{"formula": "cubic gallium arsenide", "case": "migration of the Y_Ga–V_Ga pair, path: the lowest for long-range travel, charge -3", "xc": "r2SCAN", "remark": "this method missed its lab check", "migration energy E_m at ΔV/V_0 = -1.5% (hydrostatic) [eV]": 2.326, "migration energy E_m at ΔV/V_0 = +1.5% (hydrostatic) [eV]": 2.314, "activation energy for migration in the most favorable orientation, (001) biaxial strain of -2% [eV]": 2.263, "activation energy for migration in the most favorable orientation, (001) biaxial strain of +2% [eV]": 2.219, "lowest migration barrier over all orientations with uniaxial stress along [110] giving -1% strain [eV]": 2.306, "lowest migration barrier over all orientations with uniaxial stress along [110] giving +1% strain [eV]": 2.301}
{"formula": "A-lanthanum oxide", "case": "migration of the Fe_La–V_La pair, path: the lowest for long-range travel within one plane, charge -3", "xc": "r2SCAN", "remark": "a rival form or path lies close; the supercell may bias an open shell's anisotropy; not checked against measurements", "migration energy E_m at ΔV/V_0 = -1.5% (hydrostatic) [eV]": 1.558, "lowest migration barrier over all orientations with uniaxial stress along [100] giving -1% strain [eV]": 1.466, "lowest migration barrier over all orientations with uniaxial stress along [100] giving +1% strain [eV]": 1.485}
{"formula": "wurtzite AlN", "sg": "P63mc", "case": "O migration by the interstitial mechanism, path: the lowest for long-range travel, charge 0", "xc": "r2SCAN", "remark": "a rival form or path lies close; not checked against measurements", "migration energy E_m at ΔV/V_0 = -1.5% (hydrostatic) [eV]": 1.782, "migration energy E_m at ΔV/V_0 = +1.5% (hydrostatic) [eV]": 1.746, "migration energy at -2% biaxial strain in the (001) plane [eV]": 2.032, "lowest migration barrier over all orientations with uniaxial stress along [100] giving -1% strain [eV]": 1.797, "lowest migration barrier over all orientations with uniaxial stress along [100] giving +1% strain [eV]": 1.713}
{"formula": "monoclinic hafnium oxide", "sg": "No. 14", "case": "Sn_i diffusion, path: the lowest for long-range travel along one line, charge 0", "xc": "r2SCAN", "remark": "a rival form or path lies close; not checked against measurements", "migration energy E_m at ΔV/V_0 = -1.5% (hydrostatic) [eV]": 2.280, "migration energy E_m at ΔV/V_0 = +1.5% (hydrostatic) [eV]": 1.986, "migration energy at -2% biaxial strain in the (001) plane [eV]": 2.404, "migration energy at +2% biaxial strain in the (001) plane [eV]": 1.782, "hopping barrier at ε = -1% under uniaxial stress σ ∥ [100] [eV]": 2.191, "hopping barrier at ε = +1% under uniaxial stress σ ∥ [100] [eV]": 2.090}
{"formula": "monoclinic zirconia", "case": "Cu_i diffusion, path: the lowest for long-range travel, charge +2", "xc": "r2SCAN", "remark": "a rival form or path lies close; the supercell may bias an open shell's anisotropy; not checked against measurements", "migration energy E_m at ΔV/V_0 = -1.5% (hydrostatic) [eV]": 3.033, "migration energy E_m at ΔV/V_0 = +1.5% (hydrostatic) [eV]": 2.861, "migration energy at -2% biaxial strain in the (001) plane [eV]": 3.099, "migration energy at +2% biaxial strain in the (001) plane [eV]": 2.744, "hopping barrier at ε = -1% under uniaxial stress σ ∥ [100] [eV]": 2.917, "hopping barrier at ε = +1% under uniaxial stress σ ∥ [100] [eV]": 3.004}